First-principles data

formula & method & width W of the frontier d bands [eV] & strongest hopping in the frontier d bands [eV] & spread of the frontier d orbitals' levels [eV] & repulsion U in the frontier d bands by constrained RPA [eV] & Hund's coupling J in the frontier d bands by constrained RPA [eV] & ratio U/W of the frontier d bands by constrained RPA \\
\hline
cubic perovskite SrNbO$_3$ & PBEsol & 3.91 & 0.416 & 0.00 & 2.9 & 0.27 & 0.75 \\